We ran DFT (r2SCAN) on MnO2 in P-31m and found that its K_0 is 250 GPa. Measurements on MnO2 (phase not stated) find a bulk modulus of 340 GPa (polycrystal, adiabatic, Birch-Murnaghan fit, initial density 4.31 g/cm3, shock-wave Hugoniot).
When ordered Cd0.5Zn0.5O2H2 in Pm, no. 6 is calculated with r2SCAN+D4, the average volume per atom is 8.8 Å^3/atom.
We ran DFT-PBE on NbB4 in C2/m, no. 12 and found that its crystal density is 5.43 g/cc, its E_coh is 6.75 eV per atom and its DOS at the Fermi level is 0.24 per eV per atom.
When VMn2Co3As3 in Amm2, no. 38 is calculated with DFT (r2SCAN), the net magnetization is 0.00 μ_B/atom.
When Bi2B2O3Te3 in R32, no. 155 is calculated with hybrid DFT (HSE06), the calculated energy band gap is 1.41 eV.
We ran DFT (r2SCAN) on CoPt2Zn in P4/mmm, no. 123 and found that its largest local moment is 2.18 μ_B, its μ_0M is 0.00 T, its spin polarization ratio at the Fermi energy (absolute value) is 0.0 % and its energy change from FM to the most stable non-FM ordering is -105 meV per magnetic atom.
We ran PBE0 on RbTcF4 in C2/c, no. 15 and found that its calculated direct band gap is 5.28 eV and its crystal density is 3.90 g/cc.
When Pb3TaS2 in P-6m2, no. 187 is calculated with linear response in PBEsol, the electron-phonon coupling constant λ is 1.22.